formula; case; functional; remark; log10 of the rate of crossing the barrier in s⁻¹ (from the gas at 1 Torr, per free site, 100 °C); log10 of the rate of crossing the barrier in s⁻¹ (from the gas at 1 Torr, per free site, 200 °C); log10 of the rate of crossing the barrier in s⁻¹ (from the gas at 1 Torr, per free site, 300 °C); log10 of the rate of crossing the barrier in s⁻¹ (from the gas at 1 Torr, per free site, 400 °C); log10 of the rate constant of crossing the barrier in s⁻¹ (from the adsorbed state, 100 °C); log10 of the rate constant of crossing the barrier in s⁻¹ (from the adsorbed state, 200 °C)
α-cristobalite SiO2(101) with 4.9 single silanols per nm²; "reaction O-SiMe2Cl* + NH3 → O-SiMe2(NH2)* + HCl (co-reactant's ligand exchange; following O-H* + SiMe2Cl2 → O-SiMe2Cl* + HCl; the grafted Si is bonded to one O of the surface), 1.63 nm² cell"; transition-state theory on r²SCAN+rVV10; "this method missed its lab check on barriers; a higher saddle may lie on the way; the products lie above the transition state"; -1.7; -1.1; -0.8; -0.5; 0.6; 2.8